{"compound": "Cs2RbK3Br6", "space_group": "C2/m", "method": "r²SCAN+rVV10", "quadrupole coupling size (Rb) [MHz]": 5.32, "highest NQR line (Rb) [MHz]": 2.76}
{"compound": "RuCa2SbO6", "space_group": "P2_1/c", "method": "DFT (r2SCAN)", "sizes of spin moments (with spin-orbit coupling, Ru) [μB]": 0.62}